r²SCAN run on trigonal MgZn3SSe3 (No. 156), (11-20) surface plane, 4.0 Å thick layer finished: computed Eg^dir = 3.441 eV